Calculated properties

With LAK on r²SCAN geometries, we obtain for an O atom (bonded to 2 In and 2 Zn; 3.93 Å from the defect) at an O vacancy (charge 0; the missing O was bonded to 3 In; nearest metals In at 1.8 Å, In at 1.9 Å, In at 2.3 Å, Ga at 3.2 Å and Zn at 3.6 Å) in amorphous InGaZnO4 of low density (4.75 g/cm³) (remark: such values missed their lab check; a learned potential made the glass) a ¹⁷O quadrupole coupling C_Q (eQV_zz/h) of 2.05 MHz.